- cubic GaN, doped with 10^16 cm⁻³ Mg, grown at 1400 °C with anion share 1: VASP (PBEsol with hybrid band edges) acceptor level 0.127 eV
- GeO2 grown in a hydrogen ambient (10^0 bar, 900 °C, anion share 1) with Al at a doping level of 10^15.6 cm⁻³: HSE (33% exact exchange) with charged-cell correction (remark: hydrogen from H2 or its compound with the anion, whichever gives it the lower chemical potential) acceptor level 0.692 eV
- Ga2O3, doped with 10^15.6 cm⁻³ Mg, grown at 1000 °C with anion share 1 and 10^0 bar of hydrogen, annealed at 700 °C: HSE (33% exact exchange) with charged-cell correction (remark: hydrogen from H2 or its compound with the anion, whichever gives it the lower chemical potential) acceptor level 1.25 eV
- ZnTe, doped with 10^19.1 cm⁻³ P and 10^20.7 cm⁻³ S, grown at 1000 °C with anion share 0.5: HSE (33% exact exchange) with PBEsol spin-orbit shift acceptor level 0.0447 eV